First-principles data

We ran rev-vdW-DF2//r²SCAN+rVV10 on the reaction OH* + CF3COOH → O2CCF3* + H2O (surface group's replacement) on hydroxylated bixbyite Y2O3(111), with 3.1 bridging OH per nm² (1.94 nm² cell) (remark: not checked against measurements) and found that its E_rxn (separated products vs. separated reactants) is -1.07 eV.
When the reaction CH4* → CH3* + H* on Ni-terminated δ-Ni2Si(100) (axes b < a < c) precovered with 7.6 CH3 per nm² (periodic surface cell of 1.05 square nanometres) is calculated with rev-vdW-DF2 (remark: not checked against measurements; the layer rearranges into a higher form than its reference, and a lower one may exist; the search may have missed a lower arrangement of the layer), the ΔE_rxn (species adsorbed separately) is 1.62 eV.
We ran r²SCAN on r²SCAN+rVV10 geometries on the reaction Zn-O + H2 → Zn-H + H-O of one molecule with one Zn-O bond in non-crystalline InGaZnO4 (at a representative 1.99 Å Zn–O bond, attacked Zn coordinated by 4 O, leaving O by 3 Zn and 1 In at 107°, 108° and 126° to the bond) (remark: the same calculation in r2SCAN+rVV10 missed its lab check on reaction energies; a learned potential made the glass; other bonds change too; the search is unsure in glasses with a metal; reducing the cations instead may be far more favourable) and found that its energy of reaction from the separated gas molecule and glass, negative when energetically favored is 1.38 eV.
We ran RPBE//rev-vdW-DF2 on the reaction AlH2(N(CH3)3)* → AlH2* + N(CH3)3* on Al/Cu-terminated η2-CuAl(001) (axes b < c < a) (remark: this method puts whole depositions too far uphill) and found that its ΔE_rxn (species adsorbed separately) is 0.15 eV.
When the reaction Zr(MeCp)2* + H* → Zr(MeCp)* + MeCpH* on Al-terminated D023-ZrAl3(110) (MeCpH: 1-methylcyclopentadiene) is calculated with rev-vdW-DF2 (remark: this method puts whole depositions too far uphill), the ΔE_rxn (species adsorbed separately) is -0.11 eV.
When SiH2I2* → SiHI2* + H* on Si-terminated IrSi(011) (b < a < c) with 5.1 F nm⁻² preadsorbed (periodic surface cell of 1.57 square nanometres) is calculated with r²SCAN+rVV10//rev-vdW-DF2 (remark: not checked against measurements; it may split as it lands), the ΔE_rxn (species adsorbed separately) is -2.02 eV.
When the reaction O2* → 2 O* on Ir(211) precovered with 1.6 hfac per nm² (1.82 nm² cell, hfac: hexafluoroacetylacetonate) is calculated with rev-vdW-DF2 (remark: not checked against measurements), the ΔE_rxn (species adsorbed separately) is -2.01 eV.
When the etch step HCl(g) → Cl (on 2 Zr) + H (on 1 O), with the surface's O-Zr formed (HCl splitting its H-Cl bond, starting over Zr and O) on pristine monoclinic ZrO2(001) (lateral cell size: 1.07 nm²) is calculated with RPBE//r²SCAN+rVV10 (remark: not checked against measurements; the surface is metastable, as it has a lower form), the product energy minus the sum of the isolated reactant energies is -0.80 eV.
When the reaction SiBr* + H* → HBr* + Si* on Si-terminated Mo5Si3(110) is calculated with rev-vdW-DF2 (remark: not checked against measurements), the ΔE_rxn (species adsorbed separately) is 1.76 eV.
When the reaction HF* → F* + H* on Rh(111) precovered with 11.9 F per nm² (1.01 nm² cell) is calculated with RPBE//rev-vdW-DF2 (remark: not checked against measurements; an adsorbed state may be short-lived), the ΔE_rxn (species adsorbed separately) is 2.72 eV.
We ran optB88-vdW//rev-vdW-DF2 on the reaction Al(CH3)2Cl* + NiCl2* → Al(CH3)2Cl2* + NiCl* on Al/Ni-terminated NiAl(110) (remark: this method puts whole depositions too far uphill) and found that its ΔE_rxn (species adsorbed separately) is 0.10 eV.
We ran RPBE//rev-vdW-DF2 on the reaction Zr(CH3)2(Cp)* → Zr(CH3)(Cp)* + CH3* on Si-terminated ZrSi2(021) (axes c < a < b) (remark: this method puts whole depositions too far uphill) and found that its ΔE_rxn (species adsorbed separately) is -1.02 eV.